Computed values

## CdGeCl4 (C2/m)
evGW0@PBEsol results
computed band gap: 4.6 eV

## SrNiPdGeSi (Pma2)
HSE06 results
computed band gap: 0.0 eV

## GaBNSb (Cmm2)
HISS+SOC results
computed band gap: 0.0 eV

## C9H3I2NO2S (C2/c)
HSE06+D3(BJ) results
computed band gap: 3.6 eV